Calculations on β-triniobium octabromide with r²SCAN+rVV10 yield a hole effective mass in the ab plane of 7.7 m0 and a m_h* along c of 3.8 m0.
With DFT-r2SCAN, we obtain for Ti2MnGa2 [P4/mbm] an intraband plasma frequency of 3.03 eV, a √⟨v_F²⟩ of 2.65 ×10⁵ m/s, a ρ_0 × λ of 15.5 ×10⁻¹⁶ Ω m², a lowest free-carrier plasma energy of 2.60 eV, a plasma frequency along the direction where it is highest of 3.73 eV and a ρλ product along the best axis of 9.90 ×10⁻¹⁶ Ω m².
With DFT-r2SCAN, we obtain for tetragonal Pd3RhTi8 [P4/mmm] a g(E_F) of 0.61 per eV per atom.
With DFT-r2SCAN, we obtain for orthorhombic Cu5NiLa2 [Cmcm] a mean atoms-in-molecules (AIM) basin volume for La of 21.6 Å^3, a mean atoms-in-molecules (AIM) basin volume for Ni of 20.1 Å^3 and a mean atoms-in-molecules (AIM) basin volume for Cu of 15.9 Å^3.
With r²SCAN+U, we obtain for triclinic MnCr2V3P6O24 [P1] a net magnetization of 0.00 μB/atom.
With DFT-r2SCAN, we obtain for hexagonal Sn3PdRh2Sc3 [P-62m] a real part ε_1 of the complex permittivity for 633 nm light of 7.7 and an imaginary part of the dielectric function at 633 nm of 22.
Calculations on orthorhombic AlGa2PdCa [Imm2] with DFT-r2SCAN yield a K_0 of 79 GPa.
With DFT-r2SCAN, we obtain for orthorhombic BiZnMg6 [Amm2] a cell volume per atom of 22.3 Å³ per atom.
With DFT-r2SCAN, we obtain for orthorhombic Cu2Y3Ge3 [Cmcm] a cell volume per atom of 19.6 Å³ per atom.
Calculations on monoclinic Zn2VO7P [Cm] with DFT-r2SCAN yield a mean atoms-in-molecules (AIM) basin volume for Zn of 9.4 Å^3, a mean atoms-in-molecules (AIM) basin volume for V of 7.0 Å^3, a mean atoms-in-molecules (AIM) basin volume for P of 2.7 Å^3 and a mean atoms-in-molecules (AIM) basin volume for O of 13.7 Å^3.
Calculations on orthorhombic Ir2Sr3Sb3 [Cmcm] with r²SCAN+rVV10 yield an iridium 5d occupation number per atom of 8.4, an iridium 5d band centre (filled states only, Fermi level at zero) of -2.38 eV, an antimony 5s occupation number per atom of 1.7, an antimony 5s band centre (filled states only, Fermi level at zero) of -9.74 eV, an antimony 5p occupation number per atom of 3.9 and an antimony 5p band centre (filled states only, Fermi level at zero) of -3.12 eV.
Calculations on monoclinic Ga3ZnCa3 [C2/m] with DFT-r2SCAN yield a g(E_F) of 0.51 per eV per atom.
Calculations on HfRuP [P-62m] with DFT-r2SCAN yield a 400–700 nm absorption cross section per volume of a sphere in water in the small-particle limit of 10 μm²/μm³ and a 700–1350 nm absorption cross section per volume of a sphere in water in the small-particle limit of 4.6 μm²/μm³.
Calculations on tetragonal Al5TiMg2 [I4/mmm] with DFT-r2SCAN yield a reflection dip wavelength λ_dip of 540 nm and a reflectance at the dip of 61 %.
With DFT-HSE06, we obtain for rhombohedral Co3La [R-3m] a theoretical bandgap of 0.00 eV.
With DFT-r2SCAN, we obtain for SrScGa [P4/nmm] a mean atoms-in-molecules (AIM) basin volume for Sr of 31.0 Å^3, a mean atoms-in-molecules (AIM) basin volume for Sc of 14.4 Å^3 and a mean atoms-in-molecules (AIM) basin volume for Ga of 38.6 Å^3.